Simulation summary

* ZrCoH3 (Cmcm, no. 63): GGA-PBE volume 7.9 Å³ per atom
* SiO2 (I4_1/amd, no. 141): GGA-PBE cell parameter a 3.542 angstrom, unit-cell edge length c 8.564 angstrom
* (110)-oriented HfZrN2 surface (P4/mmm, no. 123), 4.5 Å film: GGA-PBE DOS near E_F (about ±0.2 eV) 0.471 states/eV per atom
* BaLi2GeS4 (I-42m), (100) surface, 10.0 Å film: r2SCAN meta-GGA electron affinity (EA) 3.65 eV
* YScN2 (P4/mmm), (110) surface, 11.8 Å film: WC ionization energy 3.01 eV
* W2MoVS8 (P3m1): DFT-LDA (remark: doubtful: it includes the strain energy of another functional's geometry) ΔE_f -1.06 eV per atom
* (010)-oriented CaZrS3 surface (Pnma, no. 62), 7.4 Å film: DFT-LDA ionization energy 5.70 eV
* La2B3C (Amm2, no. 38): GGA-PBEsol DOS near E_F (about ±0.4 eV) 0.489 states/eV per atom, highest Gamma-point phonon wavenumber of the calculated cell 1377 cm^-1
* Cd2ZnS3 (P3m1, no. 156), substitutional Ga impurity at the Zn site (GaZn), 1 in 4: rev-vdW-DF2 (remark: doubtful: it includes the strain energy of another functional's geometry) substitutional energy 1.01 eV
* RhAl2 (P4/mmm, no. 123), neutral vacancy on the Rh sublattice (VRh), 24-atom cell, Al-rich: SevenNet-0 (machine-learned potential) E_f -0.08 eV
* Mo2S3Se (P2_1/m, no. 11), sheet, 2 layers: MACE-MPA-0+D3(BJ) (machine-learned potential) cleavage energy E_cl 0.56 J m-2
* MoS2, sheet: GGA-PBE ionization energy 5.92 eV